DFT results

a free-standing (101) film of 12 cation layers cut from polar orthorhombic (Pca21) ZrO2, polar axis c, with 3 H2O taken up on each face and 1 × (H⁺ taken off on the positive face and H⁺ added on the negative face) per 37 Å² cell by LDA on r²SCAN+rVV10 geometries (remark: not checked against measurements; rough, as the bare film leaves this phase) → E_ads(H2O) per cell vs. the bare slab (negative = favourable) -11.133 eV
unsupported 6-cation-layer (001) slab cleaved from ferroelectric o-HfO2 (Pca21), polar axis c, with 1 × (F⁻ added on the positive face and H⁺ added on the negative face) per 26 Å² cell by r²SCAN on r²SCAN+rVV10 geometries (remark: not checked against measurements; rough, as the bare film leaves this phase) → E(products) − E(reactants) per pair of charges put on the faces when the bare slab takes up HF -0.948 eV
a free-standing (011) film of 8 cation layers cut from polar orthorhombic (Pca21) Hf0.5Zr0.5O2, polar axis c, Hf and Zr in alternate planes, with 1 × (O²⁻ added on the positive face and O²⁻ taken off on the negative face) per 37 Å² cell by PBEsol on r²SCAN+rVV10 geometries (remark: not checked against measurements; includes the effect of the field from its faces' net charge; it may have no barrier to the lower form; rough, as the bare film leaves this phase; only metastable) → E(film with charges on its faces) − E(bare film), per charge pair 1.850 eV